DFT results

r²SCAN+U+rVV10 run on Br8Fe2Ru (space group C2/m) finished: field gradient Vzz (Fe) = -1.13 ×10²¹ V/m², field gradient's asymmetry (Fe) = 0.49, field gradient Vzz (Ru) = -7.30 ×10²¹ V/m², field gradient's asymmetry (Ru) = 0.80, quadrupole coupling size (Ru) = 81.2 MHz, highest NQR line (Ru) = 22.2 MHz
r²SCAN+U run on F6MnSr (space group P-31c) finished: field gradient Vzz (Sr) = -0.28 ×10²¹ V/m², field gradient's asymmetry (Sr) = 0.00, quadrupole coupling size (Sr) = 2.09 MHz, highest NQR line (Sr) = 0.348 MHz, field gradient Vzz (Mn) = -0.25 ×10²¹ V/m², field gradient's asymmetry (Mn) = 0.00
r²SCAN+rVV10 run on Cl8MgSn3 (space group C222) finished: field gradient Vzz (Mg) = 0.059 ×10²¹ V/m², field gradient's asymmetry (Mg) = 0.49, quadrupole coupling size (Mg) = 0.284 MHz, highest NQR line (Mg) = 0.082 MHz
r²SCAN+rVV10 run on F8H2PbSi (space group C2/m) finished: field gradient Vzz (Pb) = -29.2 ×10²¹ V/m², field gradient's asymmetry (Pb) = 0.63, field gradient Vzz (Si) = -0.63 ×10²¹ V/m², field gradient's asymmetry (Si) = 0.15, field gradient Vzz (H) = 1.81 ×10²¹ V/m², field gradient's asymmetry (H) = 0.02
DFT (r2SCAN) run on Al3BaGa (space group I4mm) finished: field gradient Vzz (Ba) = 3.97 ×10²¹ V/m², field gradient's asymmetry (Ba) = 0.00, quadrupole coupling size (Ba) = 22.6 MHz, highest NQR line (Ba) = 11.3 MHz, field gradient Vzz (Ga) = -0.19 ×10²¹ V/m², field gradient's asymmetry (Ga) = 0.00
DFT (r2SCAN) run on Al3CuGe2La3 (space group P-62m) finished: field gradient Vzz (La) = 6.54 ×10²¹ V/m², field gradient's asymmetry (La) = 0.06, quadrupole coupling size (La) = 32.6 MHz, highest NQR line (La) = 6.97 MHz, field gradient Vzz (Cu) = -0.78 ×10²¹ V/m², field gradient's asymmetry (Cu) = 0.00
r²SCAN+U+rVV10 run on vanadium tetrafluoride (space group Pmna) finished: field gradient Vzz (V) = -3.79 ×10²¹ V/m², field gradient's asymmetry (V) = 0.09, quadrupole coupling size (V) = 4.76 MHz, highest NQR line (V) = 1.02 MHz
DFT (r2SCAN) run on B6Ba2FNa3O12 (space group P63/m) finished: field gradient Vzz (Na) = 1.02 ×10²¹ V/m², field gradient's asymmetry (Na) = 0.37, quadrupole coupling size (Na) = 2.56 MHz, highest NQR line (Na) = 1.31 MHz, field gradient Vzz (Ba) = -8.34 ×10²¹ V/m², field gradient's asymmetry (Ba) = 0.00
DFT (r2SCAN) run on Cu2PtSr (space group R3m) finished: field gradient Vzz (Sr) = -8.91 ×10²¹ V/m², field gradient's asymmetry (Sr) = 0.00, quadrupole coupling size (Sr) = 65.7 MHz, highest NQR line (Sr) = 11.0 MHz
r²SCAN+rVV10 run on H5Rb7Se (space group Cmcm) finished: field gradient Vzz (Se) = -8.49 ×10²¹ V/m², field gradient's asymmetry (Se) = 0.07
DFT (r2SCAN) run on Zr4ZnSb (space group P4/mcc) finished: field gradient Vzz (Zr) = 5.27 ×10²¹ V/m², field gradient's asymmetry (Zr) = 0.54, quadrupole coupling size (Zr) = 22.4 MHz, highest NQR line (Zr) = 6.40 MHz, field gradient Vzz (Zn) = 2.63 ×10²¹ V/m², field gradient's asymmetry (Zn) = 0.00
DFT (r2SCAN) run on Au2GaSc (space group P63/mmc) finished: field gradient Vzz (Sc) = -1.83 ×10²¹ V/m², field gradient's asymmetry (Sc) = 0.00, quadrupole coupling size (Sc) = 9.73 MHz, highest NQR line (Sc) = 2.08 MHz, field gradient Vzz (Ga) = 10.3 ×10²¹ V/m², field gradient's asymmetry (Ga) = 0.00
DFT (r2SCAN) run on IrMoP (space group Pnma) finished: field gradient Vzz (Mo) = -13.3 ×10²¹ V/m², field gradient's asymmetry (Mo) = 0.48, quadrupole coupling size (Mo) = 7.10 MHz, highest NQR line (Mo) = 2.05 MHz, field gradient Vzz (P) = 4.66 ×10²¹ V/m², field gradient's asymmetry (P) = 0.94
r²SCAN+U run on CrF6Sr (space group C2/m) finished: field gradient Vzz (Sr) = -2.78 ×10²¹ V/m², field gradient's asymmetry (Sr) = 0.76, quadrupole coupling size (Sr) = 20.5 MHz, highest NQR line (Sr) = 3.26 MHz, field gradient Vzz (Cr) = -10.9 ×10²¹ V/m², field gradient's asymmetry (Cr) = 0.30
DFT (r2SCAN) run on Ca2Ir3Mg (space group P63/mmc) finished: field gradient Vzz (Ca) = -0.49 ×10²¹ V/m², field gradient's asymmetry (Ca) = 0.00, quadrupole coupling size (Ca) = 0.483 MHz, highest NQR line (Ca) = 0.104 MHz, field gradient Vzz (Mg) = -3.16 ×10²¹ V/m², field gradient's asymmetry (Mg) = 0.00
r²SCAN+rVV10 run on BiRb3Se6Y2 (space group C2/m) finished: field gradient Vzz (Y) = 1.46 ×10²¹ V/m², field gradient's asymmetry (Y) = 0.02, field gradient Vzz (Bi) = -6.60 ×10²¹ V/m², field gradient's asymmetry (Bi) = 0.02, quadrupole coupling size (Bi) = 67.3 MHz, highest NQR line (Bi) = 11.2 MHz
DFT (r2SCAN) run on Ca2Ga4IrRh3 (space group P-4m2) finished: field gradient Vzz (Ca) = 0.34 ×10²¹ V/m², field gradient's asymmetry (Ca) = 0.24, quadrupole coupling size (Ca) = 0.340 MHz, highest NQR line (Ca) = 0.072 MHz
r²SCAN+rVV10 run on ordered Mg0.25Hg0.75Te (space group P-43m) finished: field gradient Vzz (Mg) = 0.00 ×10²¹ V/m², field gradient Vzz (Te) = -17.5 ×10²¹ V/m², field gradient's asymmetry (Te) = 0.00
r²SCAN+rVV10 run on C13H11Cl2N (space group P-1) finished: field gradient Vzz (N) = -9.03 ×10²¹ V/m², field gradient's asymmetry (N) = 0.13, quadrupole coupling size (N) = 4.46 MHz, highest NQR line (N) = 3.49 MHz
DFT (r2SCAN) run on Ag2GeLa2Si (space group P3m1) finished: field gradient Vzz (Ge) = -1.91 ×10²¹ V/m², field gradient's asymmetry (Ge) = 0.00, quadrupole coupling size (Ge) = 9.06 MHz, highest NQR line (Ge) = 1.51 MHz, field gradient Vzz (Si) = -1.00 ×10²¹ V/m², field gradient's asymmetry (Si) = 0.00
DFT (r2SCAN) run on CuInRh2Sc4 (space group R-3m) finished: field gradient Vzz (Rh) = -0.24 ×10²¹ V/m², field gradient's asymmetry (Rh) = 0.00, field gradient Vzz (Cu) = 0.86 ×10²¹ V/m², field gradient's asymmetry (Cu) = 0.00, quadrupole coupling size (Cu) = 4.56 MHz, highest NQR line (Cu) = 2.28 MHz
r²SCAN+U run on NiTiMoO6 (space group P42nm) finished: field gradient Vzz (Ni) = 0.76 ×10²¹ V/m², field gradient's asymmetry (Ni) = 0.85, quadrupole coupling size (Ni) = 2.98 MHz, highest NQR line (Ni) = 1.66 MHz, field gradient Vzz (Ti) = 0.36 ×10²¹ V/m², field gradient's asymmetry (Ti) = 0.06
DFT (r2SCAN) run on CaSc3Pt8 (space group R3m) finished: field gradient Vzz (Ca) = 0.06 ×10²¹ V/m², field gradient's asymmetry (Ca) = 0.00, quadrupole coupling size (Ca) = 0.059 MHz, highest NQR line (Ca) = 0.013 MHz
DFT (r2SCAN) run on Bi3LaPd12 (space group P4/mmm) finished: field gradient Vzz (La) = 1.48 ×10²¹ V/m², field gradient's asymmetry (La) = 0.00, quadrupole coupling size (La) = 7.37 MHz, highest NQR line (La) = 1.58 MHz